Within GGA-PBEsol, Hf2Ti3TaN6 (hafnium titanium tantalum nitride) [Cm] is found to have an electronic density of states near the Fermi level (within about 0.4 eV) of 0.373 states/eV per atom. Within PBE+rVV10L, Co3NiSi4 [P21] (+1.5% biaxial strain in the (100) plane) (remark: doubtful: the average over energy may be far from the value at the Fermi level itself, and can even change the other way) is found to have an electronic density of states near the Fermi level (within about 0.4 eV) of 0.380 states/eV per atom. Y2HgP2Br2 [R3m] was studied in AM05 (remark: doubtful), where its electronic density of states near the Fermi level (within about 0.4 eV) equals 0.167 states/eV per atom. MgAg6P4 (magnesium silver phosphide) [P-6m2] was studied in GGA-PBE, where its electronic density of states near the Fermi level (within about 0.4 eV) equals 0.333 states/eV per atom. WMo7N8 [Cm] (at 6 GPa) was studied in revPBE, where its electronic density of states near the Fermi level (within about 0.4 eV) equals 0.403 states/eV per atom. Within GGA-PBE, the Zr-Mo-Fe compound Zr4Mo5Fe3 [C2/m] ([010] axis strained uniaxially by +1%) is found to have an electronic density of states near the Fermi level (within about 0.4 eV) of 0.963 states/eV per atom, a spin polarisation of the electronic states near the Fermi level of 7.20 %, a highest spin magnetic moment among all atomic sites of 1.714 μB, an E_strained − E_unstrained of 0.851 meV/atom and a uniaxial stress (+ tensile, − compressive) of 1.666 GPa. HfZrNbN3 (hafnium zirconium niobium nitride) [P3m1] ((10-10) plane strained biaxially by +3.6%) was studied in r²SCAN, where its electronic density of states near the Fermi level (within about 0.4 eV) equals 0.394 states/eV per atom. Ti2NbN3 (titanium niobium nitride) [C2/m] ((001) plane strained biaxially by -2%) was studied in GGA-PBE, where its electronic density of states near the Fermi level (within about 0.4 eV) equals 0.426 states/eV per atom. Within optB88-vdW, Sr2ZrRuO6 (strontium zirconium ruthenium oxide) [P4/mbm] ([110] axis strained uniaxially by +2%) is found to have an electronic density of states near the Fermi level (within about 0.4 eV) of 0.435 states/eV per atom, an E_strained − E_unstrained of 3.098 meV/atom and a uniaxial stress (+ tensile, − compressive) of 3.872 GPa. Within GGA-PBEsol, CdZnWO4 [Pmc21] (remark: doubtful) is found to have an electronic density of states near the Fermi level (within about 0.4 eV) of 0.398 states/eV per atom. Within GGA-PBEsol, Ca2Ni6P5 (calcium nickel phosphide) [I4/mmm] (at 6 GPa) is found to have an electronic density of states near the Fermi level (within about 0.4 eV) of 0.524 states/eV per atom. Pb3C2Ge [Pm] was studied in GGA-PBE, where its electronic density of states near the Fermi level (within about 0.4 eV) equals 0.212 states/eV per atom. the Sc-Nb-Fe compound ScNbFe4 [P-6m2] was studied in r²SCAN, where its electronic density of states near the Fermi level (within about 0.4 eV) equals 0.595 states/eV per atom, its spin polarisation of the electronic states near the Fermi level equals 6.35 % and its highest spin magnetic moment among all atomic sites equals 2.439 μB. the Cu-Fe-Ni compound CuFeNi6 [Cmmm] was studied in GGA-PBE, where its electronic density of states near the Fermi level (within about 0.4 eV) equals 0.991 states/eV per atom, its spin polarisation of the electronic states near the Fermi level equals -51.17 % and its highest spin magnetic moment among all atomic sites equals 2.763 μB. W2Sn2S3Se5 [Pm] was studied in optB88-vdW, where its electronic density of states near the Fermi level (within about 0.4 eV) equals 0.387 states/eV per atom. Within GGA-PBEsol, HfWO4 (hafnium tungsten oxide) [Pc] ([001] axis strained uniaxially by +1%) is found to have an electronic density of states near the Fermi level (within about 0.4 eV) of 0.342 states/eV per atom. Within r²SCAN, tetragonal Nb5Ge3 ((001) plane strained biaxially by -1%) is found to have an electronic density of states near the Fermi level (within about 0.4 eV) of 0.393 states/eV per atom, an E_strained − E_unstrained of 4.100 meV/atom and a mean in-plane stress σ∥ (positive = tensile) of -3.812 GPa. TaMoSe4 (tantalum molybdenum selenide) [Pmmn] ((010) plane strained biaxially by +3%) was studied in PBE+D3(BJ) (remark: doubtful), where its electronic density of states near the Fermi level (within about 0.4 eV) equals 0.472 states/eV per atom. Within DFT-LDA, Zr4Co7Ge6 [Im-3m] is found to have an electronic density of states near the Fermi level (within about 0.4 eV) of 0.513 states/eV per atom. Within DFT-LDA, TiMo2NbS8 (titanium molybdenum niobium sulfide) [P3m1] ([1-100] axis strained uniaxially by -3%) is found to have an electronic density of states near the Fermi level (within about 0.4 eV) of 0.297 states/eV per atom. Within GGA-PBE, TiRuIr2O8 (titanium ruthenium iridium oxide) [Pmmm] ((001) plane strained biaxially by -1%) is found to have an electronic density of states near the Fermi level (within about 0.4 eV) of 0.517 states/eV per atom, an E_strained − E_unstrained of 4.306 meV/atom and a mean in-plane stress σ∥ (positive = tensile) of -6.473 GPa. VCoNiSi3 (vanadium cobalt nickel silicide) [R3m] ([0001] axis strained uniaxially by +2.4%) was studied in BLYP, where its electronic density of states near the Fermi level (within about 0.4 eV) equals 0.560 states/eV per atom. Hf2ZrNb3N6 (hafnium zirconium niobium nitride) [P3m1] was studied in GGA-PBE, where its electronic density of states near the Fermi level (within about 0.4 eV) equals 0.376 states/eV per atom. Co5N8 (cobalt nitride) [F-43m] (fixed Co5O8 cell) was studied in GGA-PBEsol, where its electronic density of states near the Fermi level (within about 0.4 eV) equals 0.631 states/eV per atom, its spin polarisation of the electronic states near the Fermi level equals 1.29 % and its highest spin magnetic moment among all atomic sites equals 0.189 μB. Within DFT-LDA, CoNi3Si8 (cobalt nickel silicide) [C2/m] is found to have an electronic density of states near the Fermi level (within about 0.4 eV) of 0.188 states/eV per atom. hexagonal Ta5Si3 [P63/mcm] was studied in optB86b-vdW (remark: doubtful: the average over energy may be far from the value at the Fermi level itself, and can even change the other way), where its electronic density of states near the Fermi level (within about 0.4 eV) equals 0.621 states/eV per atom. Within PBE+D4, YbC6 [P63/mmc] (-1.5% biaxial strain in the (0001) plane) is found to have an electronic density of states near the Fermi level (within about 0.4 eV) of 0.197 states/eV per atom, an E_strained − E_unstrained of 12.71 meV/atom and a mean in-plane stress σ∥ (positive = tensile) of -13.65 GPa. Within GGA-PBEsol, W3Ti4MoSi8 (tungsten titanium molybdenum silicide) [Pm] ((010) plane strained biaxially by +0.8%) is found to have an electronic density of states near the Fermi level (within about 0.4 eV) of 0.635 states/eV per atom, an E_strained − E_unstrained of 1.865 meV/atom and a mean in-plane stress σ∥ (positive = tensile) of 2.392 GPa. Ir2CoNi5Si8 (iridium cobalt nickel silicide) [Pm] ([010] axis strained uniaxially by +2%) was studied in DFT-LDA, where its electronic density of states near the Fermi level (within about 0.4 eV) equals 0.321 states/eV per atom. Within r²SCAN, the Y-Pb compound Y5Pb3 [P63/mcm] ((10-10) plane strained biaxially by +3%) is found to have an electronic density of states near the Fermi level (within about 0.4 eV) of 0.586 states/eV per atom, an E_strained − E_unstrained of 19.63 meV/atom and a mean in-plane stress σ∥ (positive = tensile) of 3.423 GPa. TiRuCo2Si8 (titanium ruthenium cobalt silicide) [P2/m] (at 4 GPa) was studied in r²SCAN, where its electronic density of states near the Fermi level (within about 0.4 eV) equals 0.320 states/eV per atom. ordered SnSe1.25Te0.75 [P3m1] was studied in GGA-PBE, where its electronic density of states near the Fermi level (within about 0.4 eV) equals 0.510 states/eV per atom.